Relaxed structures from a DFT study of Ge on Al's site at the threading screw (c-type) dislocation in AlN (P63mc)

They can include metastable forms and reference structures, such as a clean host or a free molecule. Learned potentials proposed many of the starting structures, and made any amorphous part.

The defect in the dipole's cell (Al335GeN336, net moment 1 μB), relaxed in r2SCAN:
672
Lattice="17.0646 -18.8737 2.4891 20.2065 18.8737 -2.4891 0 0 9.9566" pbc="T T T"
N 26.643 11.683 -1.416
N 17.379 11.671 -1.341
N 15.845 14.333 -1.342
N 20.46 11.691 -1.212
N 23.553 11.693 -1.237
N 18.913 14.404 -1.118
N 22.007 14.403 -1.059
Al 14.233 9.882 -1.027
Al 26.671 9.88 -0.868
Al 15.803 7.219 -0.824
Al 17.354 9.882 -0.771
Al 15.801 12.544 -0.841
N 20.453 17.111 -0.815
Al 25.12 7.187 -0.733
Al 20.455 9.887 -0.655
Al 23.562 9.888 -0.688
Al 25.119 12.579 -0.677
Al 17.35 4.503 -0.551
Al 18.903 7.189 -0.644
Al 22.011 7.189 -0.613
Al 18.901 12.586 -0.635
Al 22.008 12.585 -0.58
Al 20.457 4.496 -0.454
Al 23.577 4.491 -0.499
Al 17.343 15.28 -0.543
Al 20.453 15.28 -0.406
Al 18.907 1.809 -0.22
Al 22.021 1.805 -0.203
N 31.2 1.909 -0.064
N 4.912 4.507 -0.114
Al 23.534 -0.88 0.14
Al 1.797 0.887 0.075
Al 4.894 0.884 0.082
Al 35.952 0.888 0.111
N 7.979 4.613 0.093
Al 14.122 -0.922 0.204
Al 7.938 0.927 0.246
Al 32.748 0.955 0.224
N 9.334 2.073 0.17
N 32.831 4.532 0.195
Al 26.596 -0.922 0.337
N 9.596 7.202 0.402
Al 15.77 -3.578 0.499
Al 25.083 -3.588 0.55
Al 6.451 3.595 0.476
N 11.151 9.883 0.545
N 11.067 -4.498 0.602
N 11.158 4.501 0.587
N 29.798 -4.516 0.665
Al 29.717 -1.325 0.749
Al 11.063 1.498 0.672
N 29.691 4.504 0.689
Al 12.667 -3.527 0.827
Al 7.975 6.345 0.806
N 12.709 7.2 0.76
Al 26.603 -6.347 0.9
Al 31.309 3.545 0.884
Al 9.446 3.769 0.88
N 28.184 7.197 0.891
N 14.259 9.891 0.876
Al 28.107 -3.751 0.961
N 12.873 1.959 1.04
N 26.632 9.88 1.031
N 7.977 -4.485 1.055
N 31.505 -1.925 1.089
N 14.282 4.551 1.099
N 15.818 7.207 1.077
N 17.363 9.896 1.128
N 15.809 12.591 1.054
Al 11.131 -6.283 1.18
N 9.561 -1.736 1.22
N 26.607 4.5 1.151
Al 11.117 6.3 1.167
N 25.078 7.193 1.162
N 20.451 9.894 1.245
N 23.54 9.898 1.212
N 25.09 12.597 1.225
Al 9.572 -8.99 1.322
Al 29.745 -6.309 1.265
N 4.901 -4.475 1.342
N 17.347 4.472 1.349
Al 29.777 6.283 1.285
N 18.902 7.181 1.256
N 21.995 7.184 1.289
Al 12.673 8.992 1.316
N 18.906 12.607 1.264
N 21.998 12.603 1.32
N 17.352 15.314 1.349
N 28.094 1.78 1.437
N 20.443 4.472 1.447
N 23.54 4.476 1.404
Al 9.564 -3.618 1.511
N 6.428 -1.773 1.523
Al 28.221 8.984 1.473
Al 14.228 11.681 1.46
N 20.45 15.305 1.493
Al 8.016 -6.3 1.552
Al 31.332 -3.651 1.609
N 34.415 -1.741 1.595
N 15.77 1.748 1.585
N 25.045 1.771 1.604
Al 28.186 3.645 1.642
Al 12.704 3.679 1.56
Al 14.237 6.341 1.576
Al 15.79 9.002 1.617
N 3.349 -1.768 1.659
N 18.88 1.768 1.681
N 21.982 1.769 1.699
Al 26.657 6.306 1.655
Al 25.104 8.987 1.725
Al 17.342 11.687 1.736
Al 26.652 11.653 1.667
Al 15.771 14.385 1.704
Al 17.337 6.295 1.816
Al 18.896 8.987 1.798
Al 22.001 8.989 1.837
Al 23.554 11.685 1.841
Al 6.467 -3.609 1.913
Al 15.774 3.605 1.919
Al 20.447 6.292 1.92
Al 23.554 6.295 1.875
Al 20.447 11.687 1.864
N 17.305 -0.93 2
N 20.428 -0.924 1.997
N 23.535 -0.93 2.046
N 1.795 0.928 1.975
N 4.899 0.932 1.988
N 35.946 0.938 2.006
Al 25.106 3.61 1.991
Al 18.883 14.387 1.956
Al 21.999 14.381 2.017
Al 3.357 -3.599 2.068
N 14.098 -0.975 2.124
N 7.944 0.942 2.111
N 32.742 1 2.136
Al 18.885 3.6 2.084
Al 21.996 3.601 2.107
Al 7.882 -0.886 2.221
N 26.605 -0.945 2.207
Al 32.801 -0.913 2.205
Al 10.671 -0.719 2.202
Al 29.292 0.605 2.227
Al 14.138 0.946 2.192
N 18.866 -14.373 2.321
N 18.873 -3.609 2.269
N 21.987 -3.611 2.294
Al 4.891 -0.91 2.329
Al 17.317 0.91 2.345
Al 26.512 0.901 2.309
Al 20.435 17.073 2.256
N 15.744 -14.367 2.408
N 20.429 -6.293 2.447
N 15.754 -3.616 2.395
Al 1.797 -0.906 2.362
Al 35.958 -0.901 2.351
Al 20.429 0.911 2.385
Al 23.521 0.915 2.39
N 10.972 0.999 2.433
N 6.471 3.622 2.382
N 17.315 -11.683 2.508
N 20.425 -11.678 2.481
N 18.873 -8.987 2.52
N 17.319 -6.296 2.496
N 23.541 -6.303 2.549
N 25.096 -3.621 2.455
N 23.52 -11.649 2.604
N 15.767 -8.996 2.631
N 21.979 -8.978 2.557
N 14.202 -11.666 2.686
N 25.095 -9.001 2.74
N 14.208 -6.335 2.693
N 12.638 -3.679 2.732
Al 15.743 -1.767 2.735
Al 18.87 -1.779 2.676
Al 21.978 -1.78 2.702
N 29.692 -1.127 2.728
Al 3.349 1.783 2.664
N 9.551 3.697 2.739
N 8.022 6.326 2.707
Al 20.417 -15.295 2.846
N 26.636 -6.339 2.802
N 28.167 -3.736 2.825
Al 25.067 -1.779 2.837
Al 6.431 1.785 2.769
Al 34.385 1.781 2.753
N 31.279 3.697 2.785
Al 17.312 -15.291 2.86
N 12.641 -8.987 2.885
Al 20.426 -4.477 2.924
Al 14.204 -15.285 3.02
Al 18.872 -12.596 3.026
N 11.072 -11.672 2.994
Al 17.328 -4.477 2.973
Al 23.523 -4.485 3.015
Al 9.49 1.85 3.042
Al 4.904 4.484 2.962
Al 15.771 -12.592 3.125
Al 21.966 -12.589 3.077
Al 17.331 -9.897 3.142
Al 20.423 -9.888 3.108
Al 18.879 -7.183 3.075
Al 21.97 -7.179 3.106
N 11.083 -6.298 3.081
Al 28.12 -1.901 3.147
N 11.158 6.278 3.068
Al 23.508 -9.876 3.226
N 9.532 -8.985 3.22
Al 15.79 -7.202 3.196
N 29.775 -6.301 3.167
Al 14.242 -4.536 3.18
Al 7.974 4.521 3.225
Al 32.886 4.539 3.236
N 29.735 6.313 3.186
N 12.708 8.973 3.217
Al 14.229 -9.885 3.323
Al 25.058 -7.209 3.286
Al 26.584 -4.539 3.278
Al 12.727 -1.956 3.319
Al 31.341 1.958 3.331
Al 12.67 -12.574 3.371
N 9.423 -3.722 3.381
N 28.19 8.995 3.373
N 14.255 11.683 3.361
Al 26.628 -9.884 3.477
Al 12.678 -7.199 3.478
N 7.955 -6.327 3.453
N 31.301 -3.564 3.506
N 12.671 3.524 3.457
N 28.074 3.755 3.5
N 14.25 6.273 3.47
Al 9.562 7.188 3.473
N 15.808 8.979 3.516
Al 11.121 -9.893 3.623
Al 28.18 -7.2 3.584
N 26.605 6.337 3.557
N 25.079 8.998 3.626
Al 11.12 9.878 3.626
N 17.365 11.681 3.632
N 26.634 11.673 3.568
N 15.825 14.38 3.589
Al 11.1 -4.511 3.667
Al 29.709 -4.513 3.721
Al 11.073 4.495 3.685
N 17.35 6.269 3.715
N 18.906 8.976 3.697
N 21.997 8.984 3.739
N 23.547 11.7 3.741
Al 9.566 -7.206 3.839
N 6.427 -3.574 3.822
N 10.963 -1.372 3.8
N 29.603 1.343 3.817
N 15.789 3.563 3.81
Al 29.752 4.525 3.761
N 20.446 6.273 3.82
N 23.536 6.279 3.778
Al 12.663 7.188 3.849
N 20.456 11.691 3.766
N 25.078 3.577 3.902
N 18.908 14.398 3.859
N 22.008 14.405 3.919
N 3.338 -3.571 3.967
N 18.889 3.573 3.983
N 21.985 3.573 4.006
Al 28.217 7.206 3.961
Al 14.226 9.884 3.952
N 7.902 -0.867 4.068
N 32.778 -0.856 4.11
N 14.128 0.867 4.106
Al 26.662 9.879 4.114
Al 15.791 12.577 4.117
Al 7.965 -4.593 4.171
Al 9.286 -2.054 4.205
Al 31.069 -1.733 4.176
N 4.879 -0.875 4.228
N 35.948 -0.871 4.244
N 17.312 0.878 4.237
N 26.535 0.855 4.161
Al 27.943 2.047 4.247
Al 14.199 4.487 4.152
Al 15.778 7.191 4.153
Al 25.091 7.221 4.248
Al 17.341 9.883 4.203
N 20.467 17.107 4.158
N 1.79 -0.877 4.261
N 20.428 0.881 4.284
N 23.518 0.88 4.291
Al 12.461 1.765 4.262
Al 26.613 4.599 4.276
Al 18.888 7.188 4.332
Al 20.447 9.888 4.323
Al 23.552 9.898 4.292
Al 18.897 12.581 4.342
Al 25.116 12.584 4.302
Al 4.899 -4.501 4.42
Al 17.317 4.494 4.424
Al 21.996 7.194 4.367
Al 22.005 12.588 4.399
Al 17.345 15.27 4.434
Al 20.436 4.498 4.523
Al 23.544 4.502 4.481
N 15.809 -1.822 4.63
N 18.896 -1.809 4.575
N 22.004 -1.81 4.602
Al 34.341 -1.792 4.62
N 3.38 1.811 4.564
Al 15.71 1.803 4.605
N 34.456 1.837 4.646
Al 20.455 15.278 4.569
N 20.424 -15.26 4.747
Al 3.342 -1.806 4.742
Al 6.429 -1.808 4.66
N 25.121 -1.814 4.739
N 6.517 1.809 4.671
Al 25.072 1.812 4.743
N 17.311 -15.256 4.76
N 20.444 -4.497 4.825
Al 18.865 1.808 4.751
Al 21.978 1.812 4.785
N 14.192 -15.243 4.914
N 18.876 -12.575 4.926
N 17.335 -4.504 4.873
N 23.565 -4.504 4.92
N 9.699 1.856 4.899
N 4.938 4.499 4.865
N 15.761 -12.568 5.025
N 21.984 -12.57 4.978
N 17.329 -9.892 5.042
N 20.435 -9.882 5.009
N 18.885 -7.192 4.975
N 21.994 -7.187 5.007
N 28.209 -1.924 5.025
N 23.539 -9.877 5.125
N 15.79 -7.223 5.094
N 14.269 -4.611 5.076
Al 17.35 -0.881 5.072
Al 20.443 -0.881 5.076
Al 23.545 -0.874 5.128
Al 1.818 0.887 5.053
Al 4.932 0.881 5.071
Al 35.993 0.891 5.077
N 8.057 4.514 5.115
N 32.914 4.629 5.131
Al 17.306 -17.087 5.161
N 14.211 -9.871 5.221
N 25.101 -7.208 5.186
N 26.664 -4.543 5.199
N 12.914 -2.072 5.152
Al 14.308 -0.926 5.23
Al 8.127 0.922 5.175
Al 32.951 0.94 5.239
N 31.565 2.096 5.159
N 12.651 -12.528 5.262
Al 18.89 -3.576 5.349
Al 26.69 -0.889 5.268
Al 18.87 -14.394 5.399
N 26.664 -9.891 5.376
N 12.65 -7.2 5.38
Al 21.989 -3.576 5.371
N 9.61 7.193 5.371
Al 15.768 -14.39 5.487
N 11.091 -9.88 5.524
N 28.225 -7.209 5.487
Al 20.433 -6.276 5.526
Al 15.794 -3.593 5.461
Al 25.071 -3.564 5.545
Al 6.476 3.578 5.471
N 11.155 9.883 5.525
Al 17.33 -11.695 5.586
Al 20.423 -11.688 5.559
Al 18.882 -8.985 5.598
Al 21.973 -8.977 5.638
Al 17.341 -6.284 5.57
Al 23.53 -6.282 5.631
N 11.089 -4.498 5.567
N 29.758 -4.504 5.641
N 11.179 4.499 5.579
Al 23.51 -11.674 5.692
Al 15.796 -9 5.711
N 9.537 -7.196 5.739
Al 11.183 -1.499 5.652
Al 29.855 1.479 5.661
N 29.737 4.516 5.655
N 12.705 7.189 5.746
Al 14.234 -11.67 5.759
Al 25.074 -8.997 5.819
Al 14.268 -6.346 5.786
Al 9.579 3.526 5.802
Al 8.017 6.291 5.778
Al 26.626 -6.332 5.885
Al 12.8 -3.769 5.862
Ge 28.161 -3.551 5.881
Al 31.448 3.775 5.91
N 28.188 7.21 5.862
N 14.259 9.882 5.85
Al 12.678 -8.991 5.963
N 9.373 -1.957 6.017
N 14.269 4.484 6.035
N 15.811 7.187 6.049
N 26.644 9.902 6.013
N 15.845 12.54 6.018
Al 11.124 -11.674 6.08
Al 11.129 -6.299 6.146
N 7.965 -4.548 6.075
N 28.039 1.951 6.066
N 25.082 7.209 6.149
N 17.37 9.873 6.102
N 31.298 -1.751 6.158
N 12.685 1.737 6.2
N 26.619 4.549 6.178
Al 11.114 6.281 6.157
N 18.906 7.175 6.233
N 20.456 9.891 6.224
N 23.545 9.904 6.192
N 18.918 12.595 6.244
N 25.103 12.609 6.201
Al 9.573 -8.989 6.298
Al 29.726 -6.308 6.26
N 4.899 -4.468 6.32
N 17.348 4.475 6.327
Al 29.78 6.301 6.257
N 21.999 7.183 6.268
Al 12.675 8.983 6.295
N 22.007 12.604 6.299
N 17.386 15.299 6.343
N 20.451 4.47 6.425
N 23.55 4.471 6.381
Al 14.241 11.669 6.434
Al 9.542 -3.678 6.537
Al 31.328 -3.585 6.526
N 34.45 -1.774 6.526
N 15.82 1.775 6.509
Al 12.683 3.616 6.49
Al 14.232 6.297 6.529
Al 28.229 8.997 6.451
N 20.471 15.305 6.469
Al 8.01 -6.338 6.554
N 3.366 -1.764 6.644
N 6.477 -1.744 6.556
N 25.134 1.747 6.64
Al 28.202 3.656 6.622
Al 15.789 8.986 6.59
Al 26.676 11.687 6.645
N 18.901 1.77 6.653
N 22.01 1.767 6.685
Al 26.664 6.339 6.659
Al 25.111 9.003 6.708
Al 17.364 11.653 6.715
Al 15.854 14.285 6.713
Al 17.339 6.294 6.794
Al 18.903 8.978 6.777
Al 22.008 8.989 6.816
Al 20.459 11.682 6.844
Al 23.566 11.692 6.819
Al 6.473 -3.603 6.892
Al 15.781 3.609 6.896
Al 20.452 6.289 6.899
Al 23.561 6.294 6.854
Al 18.915 14.375 6.939
Al 3.361 -3.596 7.049
N 17.35 -0.929 6.978
N 20.455 -0.923 6.976
N 23.575 -0.93 7.024
N 1.823 0.928 6.954
N 4.944 0.933 6.966
N 35.995 0.937 6.982
Al 25.125 3.606 6.974
Al 22.018 14.381 6.996
N 17.333 -17.056 7.059
N 14.303 -0.94 7.095
N 8.152 0.978 7.096
N 32.963 0.951 7.103
Al 18.894 3.602 7.059
Al 22.008 3.6 7.09
N 18.889 -3.609 7.249
N 26.771 -0.952 7.186
Al 8.109 -0.944 7.165
Al 33 -0.871 7.219
Al 30.232 -0.754 7.196
Al 11.579 0.716 7.183
Al 14.367 0.886 7.205
Al 20.472 17.072 7.24
N 18.883 -14.373 7.3
N 22.001 -3.61 7.271
Al 1.815 -0.906 7.34
Al 4.929 -0.907 7.311
Al 35.99 -0.903 7.321
Al 17.358 0.913 7.319
Al 26.797 0.972 7.265
N 15.771 -14.358 7.386
N 20.438 -6.295 7.426
N 15.777 -3.618 7.367
N 25.116 -3.611 7.435
N 11.274 -0.999 7.414
Al 20.455 0.912 7.364
Al 23.577 0.913 7.369
N 29.978 0.953 7.387
N 6.492 3.618 7.366
N 17.327 -11.679 7.486
N 20.438 -11.682 7.461
N 18.882 -8.987 7.499
N 21.99 -8.985 7.537
N 17.33 -6.298 7.472
N 23.551 -6.298 7.53
N 23.546 -11.678 7.588
N 15.777 -8.985 7.611
Al 3.376 1.783 7.639
N 14.226 -11.635 7.658
N 25.102 -9.004 7.716
N 14.225 -6.321 7.687
N 12.696 -3.694 7.721
Al 18.899 -1.779 7.659
Al 22.006 -1.778 7.679
Al 6.504 1.768 7.705
N 9.609 3.679 7.708
N 8.036 6.335 7.669
Al 17.33 -15.29 7.839
Al 20.434 -15.295 7.824
N 26.653 -6.339 7.768
N 28.19 -3.67 7.768
Al 15.815 -1.783 7.756
Al 25.137 -1.752 7.785
Al 34.461 1.794 7.772
N 31.34 3.705 7.763
N 12.647 -8.976 7.864
Al 17.342 -4.482 7.949
Al 20.439 -4.477 7.903
Al 4.916 4.477 7.944
Al 14.232 -15.271 7.983
Al 18.882 -12.596 8.005
N 11.088 -11.656 7.983
N 11.088 -6.273 8.047
Al 23.536 -4.476 8.001
Al 12.756 -1.85 8.026
Al 31.393 1.854 8.042
Al 15.783 -12.582 8.1
Al 21.979 -12.598 8.059
Al 17.338 -9.893 8.122
Al 20.43 -9.891 8.087
Al 18.886 -7.184 8.054
Al 21.979 -7.182 8.085
N 11.162 6.298 8.059
Al 23.522 -9.892 8.203
N 9.538 -8.965 8.199
Al 15.801 -7.196 8.183
N 29.775 -6.295 8.155
Al 14.272 -4.52 8.207
Al 8.002 4.534 8.154
N 29.735 6.272 8.158
N 12.712 8.982 8.195
Al 14.24 -9.866 8.303
Al 25.068 -7.21 8.263
Al 26.593 -4.544 8.254
Al 9.52 1.956 8.293
Al 32.911 4.524 8.26
N 14.271 11.668 8.334
Al 12.71 -12.521 8.358
N 7.996 -6.269 8.449
N 31.462 -3.728 8.399
N 9.575 -3.521 8.435
Al 28.157 -1.921 8.373
N 12.825 3.723 8.36
N 14.292 6.327 8.43
N 28.195 8.979 8.351
Al 26.633 -9.894 8.454
Al 12.682 -7.187 8.452
N 28.217 3.478 8.536
Al 9.565 7.192 8.456
N 15.823 8.992 8.491
Al 11.125 -9.877 8.605
Al 28.186 -7.2 8.576
Al 11.146 4.509 8.645
N 26.65 6.27 8.552
N 25.096 8.98 8.605
Al 11.121 9.877 8.603
Al 11.172 -4.494 8.665
Al 29.802 -4.505 8.732
Al 29.811 4.474 8.749
N 17.365 6.277 8.696
N 18.916 8.974 8.678
N 22.005 8.98 8.717
Al 9.583 -7.186 8.83
N 6.459 -3.559 8.783
N 29.915 -1.437 8.777
N 11.285 1.374 8.778
N 15.822 3.576 8.806
N 20.459 6.271 8.799
N 23.551 6.268 8.752
Al 12.68 7.202 8.815
N 3.36 -3.569 8.948
N 25.107 3.558 8.865
N 18.912 3.573 8.959
N 22.009 3.571 8.988
Al 28.234 7.186 8.951
Al 8.046 -4.485 9.129
N 8.117 -0.863 9.08
N 32.966 -0.867 9.065
N 14.348 0.869 9.051
Al 31.581 -2.051 9.232
Al 9.779 -1.766 9.239
N 1.82 -0.876 9.239
N 4.935 -0.874 9.204
N 36.001 -0.87 9.22
N 17.372 0.878 9.218
N 26.766 0.854 9.194
Al 12.962 2.054 9.185
Al 26.7 4.477 9.223
Al 14.282 4.593 9.151
N 20.462 0.88 9.262
N 23.578 0.873 9.261
Al 4.93 -4.49 9.396
Al 28.405 1.744 9.49
N 3.35 1.813 9.538
Al 6.535 -1.8 9.576
N 18.873 -1.807 9.559
N 21.991 -1.81 9.578
N 6.439 1.825 9.6
Al 15.819 1.809 9.646
N 17.325 -15.255 9.74
N 20.438 -15.26 9.724
Al 3.381 -1.803 9.713
N 15.734 -1.807 9.657
N 25.088 -1.822 9.682
Al 34.448 -1.798 9.656
Al 25.174 1.798 9.659
N 34.373 1.819 9.674
N 20.433 -4.495 9.804
N 14.215 -15.242 9.888
N 18.878 -12.573 9.905
N 17.311 -4.495 9.851
N 23.55 -4.505 9.9
N 12.552 -1.854 9.884
N 15.766 -12.562 10.001
N 21.988 -12.576 9.958
N 17.323 -9.882 10.022
N 20.432 -9.882 9.988
N 18.875 -7.187 9.955
N 21.986 -7.188 9.984
Al 17.334 -17.087 10.142
N 23.535 -9.883 10.1
N 15.765 -7.193 10.08
N 26.622 -4.606 10.14
N 14.191 -4.513 10.098
Al 17.316 -0.879 10.061
Al 20.432 -0.882 10.053
N 14.208 -9.867 10.202
N 25.086 -7.229 10.16
N 27.999 -2.066 10.212
N 12.665 -12.54 10.256
Al 18.876 -3.575 10.326
Al 18.88 -14.392 10.377
N 26.663 -9.891 10.355
N 12.635 -7.193 10.35
Al 21.981 -3.576 10.35
Al 15.78 -14.383 10.462
Al 20.426 -11.689 10.537
N 11.088 -9.886 10.503
N 28.221 -7.211 10.475
Al 20.427 -6.274 10.503
Al 17.331 -11.688 10.564
Al 18.878 -8.981 10.577
Al 21.971 -8.979 10.613
Al 17.329 -6.275 10.553
Al 23.525 -6.286 10.604
Al 14.239 -11.667 10.746
Al 23.515 -11.677 10.661
Al 15.785 -8.983 10.691
N 9.54 -7.191 10.726
Al 25.068 -9.006 10.796
Al 14.227 -6.293 10.758
Al 12.674 -8.984 10.942
Al 11.122 -11.686 11.053
N 17.302 -17.059 12.043
